With r²SCAN with HSE06 band edges, we obtain for a vanadium atom occupying a magnesium lattice site in ordered Mg0.25Zn0.75Se (space group P-43m, #215) (an ordered alloy) (remark: this method missed its lab check on levels) a zero-phonon line for hole capture in charge state 0 of 1.69 eV, a Franck-Condon shift dFC for capture of a hole by a center of charge 0 of 0.44 eV, an avg. phonon energy (h⁺ capture at q = 0) of 22 meV, a lower limit of the Huang-Rhys parameter for hole capture at q = 0 of 20.1, a classical hole capture barrier from the configuration coordinate diagram (initial charge 0) of 0.89 eV and a luminescence band width at 300 K for capture of a hole by the defect with charge 0 of 0.36 eV. With DFT-HSE06, we obtain for an O vacancy near the interface of amorphous La2O3 on amorphous HfO2 (3.5 Å into the amorphous La2O3 from interface 1, at a site bonded to 4 La) (remark: one site in one model; a lower electronic state wasn't relaxed; includes a wider rearrangement of the stack; not converged with the cell's size; this method missed its lab check) an effective correlation energy U for defect charge q = -1 of -0.26 eV.